When monoclinic hafnia (P2<sub>1</sub>/c) is calculated with GGA-PBE (remark: doubtful: it includes the strain energy of another functional's geometry), the energy per atom referenced to the Pca21 structure is -23.65 meV/atom.
When cubic ZrO2 (Fm-3m) is calculated with GGA-PBEsol, the energy per atom referenced to the Pca21 structure is 29.65 meV/atom.